[r²SCAN ΔSCF on r²SCAN+rVV10 geometries] hydroxylated m-HfO2(-111) slab with 2.3 singly coordinated and 2.3 bridge-bonded OH groups per nm² of surface, surface Hf atom (bonded to 6 O, and to Cl of the adsorbate; 2.0 Å below the adsorbate-free surface's top heavy atom; one of 3 alike) beside the adsorbed product of the step O-H* + WCl5 → O-WCl4* + HCl, coverage 0.76 × 10¹⁴ cm⁻² (remark: its lab check passed, but had no case like this; its calibration, in a metal, may not carry over; the product may have lower forms; less sure for a transition metal in a compound): core-level Hf 4f7/2 binding energy (from the vacuum level of the adsorbate-free surface, calibrated to one measured line) = 21.55 eV